Crystal	Symmetry	System	Method	Remark	Result	experiment
Y$_{5}$Bi$_{2}$InS$_{12}$	C2/c	-	hybrid DFT (HSE06)	-	calculated band gap 2.20 eV	-
Fe$_{2}$Co$_{3}$NiCuTe	R-3m	(0001) facet, slab: large	RPBE	-	adsorption energy of H by RPBE 0.66 eV; adsorption energy of CO by RPBE -0.01 eV; adsorption energy of H less that of CO by RPBE 0.67 eV	-
Rh$_{2}$O$_{3}$	Ia-3	-	hybrid DFT (HSE06)	-	calculated band gap 1.91 eV	Rh2O3 (I, R-3c): band gap = 1.4 eV
TiClF$_{3}$	I4$_{1}$/a	-	DFT (r2SCAN)	-	calculated band gap 3.53 eV	-
LiAl$_{2}$TaW$_{2}$N$_{6}$	C222$_{1}$	(133) facet	DFT (r2SCAN)	may be polar	surface energy 2.94 J/m2	-
K$_{3}$Au$_{4}$Te$_{4}$	Pbam	-	DFT (r2SCAN)	-	shear modulus 13 GPa; Young's modulus 32 GPa	-
Ti$_{2}$FeCo$_{3}$GaGe	P4/nmm	-	DFT (r2SCAN)	-	density 7.97 g/cm³; energy above competing phases 39 meV/atom; cohesive energy 4.81 eV/atom; states at Fermi level 0.28 per eV per atom	-
Y$_{4}$Hf$_{4}$N$_{7}$	P-3m1	-	DFT (r2SCAN)	-	formation energy -1.84 eV/atom	-
Cu(HSO$_{4}$)$_{2}$	P2$_{1}$/c	(10-2) facet	r²SCAN+U+rVV10	-	surface energy 0.34 J/m2	-
ilmenite TiSnO$_{3}$	-	-	DFT (r2SCAN)	-	share of the equilibrium shape on its main form of face 90 %; elongation of the equilibrium shape 1	-
ZrAu	P4/nmm	(001) facet	DFT (r2SCAN)	-	work function 4.71 eV	-
CsSn$_{7}$Se$_{8}$S$_{6}$	R-3	-	r²SCAN+rVV10	-	shear modulus 9 GPa; Young's modulus 23 GPa	-